A (0001) film of MgFe6Ge4 (about 13 Å thick (on the ordered crystal's own axes), with Pb for the outermost Ge) was studied in hybrid DFT (HSE06) (remark: doubtful), where its work function equals 4.43 eV.
The neutral cesium vacancy (V$_{Cs}$) in Cs$_{2}$SnHgBr$_{6}$ (R$\bar{3}$, no. 148) (pure-element reservoirs, 30-atom supercell) was studied in WC (remark: doubtful: it includes the strain energy of another functional's geometry), where its defect formation enthalpy ΔH$_{f}$ equals 4.43 eV.
Within DFT (r2SCAN), a neutral Ge vacancy in SnGeTe2 (Fdd2) (32-atom cell) is found to have a mean outward relaxation of the nearest neighbours around the defect of 0.110 Å and a max. displacement of host atoms of 0.360 Å.
Within MACE-MPA-0+D3(BJ) (machine-learned potential), Rb$_{6}$Tl$_{3}$AsP$_{2}$ (C2, no. 5) is found to have a Hill-averaged shear modulus G$_{H}$ of 6.18 GPa, a VRH Young's modulus of 16.72 GPa, a highest zone-center phonon frequency of the computed cell of 218.3 cm^-1, a mixing energy relative to Rb$_{2}$TlAs and Rb$_{2}$TlP in the Amm2 structure of 1.349 meV atom⁻¹, a Poisson's ratio (Voigt–Reuss–Hill average) of 0.353 and a longitudinal wave velocity of the polycrystalline aggregate of 2.392 km s⁻¹.
Within DFT (PBEsol), a (010)-oriented surface of ordered Mg$_{0.5}$Cd$_{0.5}$Te (Cm, no. 8) (film thickness 4.6 Å) is found to have an E$_{vac}$ − E$_{VBM}$ of 5.68 eV.
Au$_{5}$Sn$_{2}$Sb$_{2}$ (C2/m, no. 12) was studied in DFT (r2SCAN), where its Debye temperature from elastic constants equals 122.2 K.
Within DFT (r2SCAN), a (11$\bar{2}$0)-oriented surface of PdPt$_{2}$Sb$_{2}$ (R$\bar{3}$m, no. 166) (film thickness 8.0 Å) is found to have a work function of 4.74 eV.
Within DFT (r2SCAN), calcium substituting for magnesium (Ca$_{Mg}$) (2-fold site) in BaMg$_{5}$Au$_{2}$ (Immm, no. 71) (1-in-20 replacement) is found to have a unit-cell edge length a of 4.443 Å, a length of lattice vector b of 8.290 Å, a unit-cell edge length c of 10.96 Å, an average distance from the dopant site to its 2 nearest neighbors of 2.851 Å and a volume change per atom of 2.242 %.
A (010)-oriented surface of TlInTiF$_{6}$ (Cm, no. 8) (film thickness 6.0 Å) was studied in DFT (PBEsol), where its electron affinity (EA) equals 3.49 eV.
Within DFT (PBEsol), a (10-11) film of Nb$_{6}$Ni$_{7}$ (film thickness ~8 Å) is found to have a density of states N(E) averaged over approximately E$_{F}$ ± 0.2 eV of 1.160 states/eV per atom.
Within r²SCAN+SOC, a (110)-oriented surface of Pt$_{4}$PdCu$_{4}$ (I4/mmm, no. 139) (film thickness 11.3 Å) is found to have a density of states N(E) averaged over approximately E$_{F}$ ± 0.2 eV of 0.745 states/eV per atom.
A (11$\bar{2}$0)-oriented surface of SrNiCu$_{2}$ (R$\bar{3}$m, no. 166) (film thickness 6.2 Å) was studied in DFT (PBEsol), where its density of states N(E) averaged over approximately E$_{F}$ ± 0.2 eV equals 0.663 states/eV per atom.
Within DFT (r2SCAN), copper substituting for nickel (Cu$_{Ni}$) (site 3 of 3) in Mn$_{2}$Fe$_{4}$Pt$_{3}$Ni$_{3}$ (P4mm, no. 99) (Cu doping level: 8.33%) is found to have a density of states N(E) averaged over approximately E$_{F}$ ± 0.4 eV of 0.665 states/eV per atom, a DOS spin polarization near E$_{F}$ of -57.16 %, a total magnetic moment per cell of 94.52 μB and a highest spin moment of any atom of 3.936 μB.
Manganese substituting for chromium (Mn$_{Cr}$) in VMo$_{2}$CrO$_{6}$ (R3, no. 146) (1-in-4 replacement) was studied in DFT (r2SCAN) (remark: doubtful: it includes the strain energy of another functional's geometry), where its energy of substitution equals 0.99 eV.
AuCuGa$_{2}$O$_{4}$ (P$\bar{6}$m2, no. 187) was studied in HISS+SOC, where its m$_{e}$* equals 0.50 m_e.
A (10$\bar{1}$0)-oriented surface of Sc$_{3}$RhNi$_{2}$Sn$_{3}$ (P$\bar{6}$2m, no. 189) (film thickness 12.6 Å) was studied in r²SCAN+rVV10, where its specific surface energy equals 1.83 J/m^2.